DFT results

compound, symmetry, system, method, remark, result
NiPt₃Si₄ (nickel platinum silicide), P2₁/m, interstitial arsenic atom, r²SCAN, "with one Si atom pushed out of its site, with the framework broken", binding energy of an extra arsenic atom to the host lattice -3.35 eV
Ca2ScO3, Immm, interstitial As, r²SCAN, with the framework broken, binding energy of an extra arsenic atom to the host lattice -0.85 eV
Ti₅Al₂C₃ MAX phase, -, interstitial arsenic atom, r²SCAN, -, binding energy of an extra arsenic atom to the host lattice -0.08 eV; ΔV_rel(As_i) 7.6 Å^3; difference in total cell magnetic moment (with minus without one interstitial As atom) 0.00 μB
W₅N₆ (tungsten nitride), P6₃/mcm, interstitial arsenic atom, r²SCAN, -, binding energy of an extra arsenic atom to the host lattice -5.14 eV; ΔV_rel(As_i) 10.5 Å^3; difference in total cell magnetic moment (with minus without one interstitial As atom) 0.00 μB
BaZnBiAs (barium zinc bismuth arsenide), I4/mmm, arsenic self-interstitial, r2SCAN+rVV10, -, binding energy of an extra arsenic atom to the host lattice -1.13 eV; ΔV_rel(As_i) 29.0 Å^3; difference in total cell magnetic moment (with minus without one interstitial As atom) 0.00 μB